Li$_{3}$Cd (space group Fm-3m) was studied in PET-OMAD-S (machine-learned potential), where its formation energy from the elements equals -0.18 eV atom⁻¹.

Within r2SCAN, indium monotelluride (space group I4/mmm) (under +1% of biaxial strain in the (001) plane) is found to have a DOS within ~0.4 eV of E$_{F}$ of 0.411 states/eV per atom.

Within r2SCAN, a neutral vacancy on the Mg sublattice (VMg) in MgScGaO$_{4}$ (space group Imma) (28-atom cell, from the pure elements) is found to have an energy of formation of 9.46 eV.

Ga$_{8}$P$_{6}$AsSb (space group Cm) was studied in GFN1-xTB (tight binding), where its Hill-averaged shear modulus G$_{H}$ equals 34.24 GPa, its isotropic Young's modulus in the Voigt–Reuss–Hill (VRH) scheme equals 87.32 GPa and its frequency of the highest optical mode at Γ in the computed cell equals 335.6 cm⁻¹.

O on the N site (ON) (next to 5 Nb and 1 Ti) in TiNb$_{2}$CN$_{2}$ (space group I4mm) (10% O) was studied in r2SCAN, where its DOS within ~0.4 eV of E$_{F}$ equals 0.403 states/eV per atom.

Cl substituting for S in MgSn2SSe2 (space group P-3m1) (1 in 4) was studied in r2SCAN, where its calculated HOMO-LUMO gap equals 0.000 eV.

A 2D slab of Ga$_{2}$TeSe (space group Cm) (2 layers) was studied in PBE+D3 (remark: doubtful), where its conduction band minimum below the vacuum level equals 3.89 eV.

Within LDA, Hf$_{2}$ZrNb$_{2}$S$_{10}$ (space group P1) is found to have a DOS within ~0.4 eV of E$_{F}$ of 0.314 states/eV per atom.

Si on the P site (SiP) (next to 1 Ga and 3 In) in In$_{3}$Ga$_{3}$P$_{2}$As$_{4}$ (space group Pm) (1 in 4) was studied in PBEsol (remark: doubtful), where its energy of substitution equals 1.46 eV.

Within PBEsol, a neutral N-on-C antisite defect (NC) in TiW$_{2}$CN$_{2}$ (space group P-6m2) (24-atom cell) is found to have a DOS within ~0.4 eV of E$_{F}$ of 0.204 states/eV per atom.

the SnSiGe$_{2}$(11-20) surface (space group R3m) (6.2 Å film, hydrogen-capped) was studied in PBEsol, where its calculated band gap E$_{g}$ equals 1.25 eV.

Pb$_{2}$SSe (space group P4/mmm) was studied in MACE-MPA-0 (machine-learned potential), where its formation energy from the elements equals -0.55 eV atom⁻¹.

Within PBEsol, HfTiSi$_{4}$ (space group Amm2) is found to have an atomic volume of 14.9 Å³/atom.

N on the O site (NO) (site 3 of 3) in a sheet of SbAsO$_{4}$ (1 in 16) was studied in r2SCAN, where its valence band maximum below the vacuum level equals 6.91 eV.

A 2D slab of In$_{2}$Ga$_{4}$Se$_{3}$Te$_{2}$S was studied in PBEsol (remark: doubtful), where its conduction band minimum below the vacuum level equals 3.83 eV.

Within EAM (force field), Co$_{4}$NiCu (space group Cm) is found to have an atomic volume of 11.2 Å³/atom.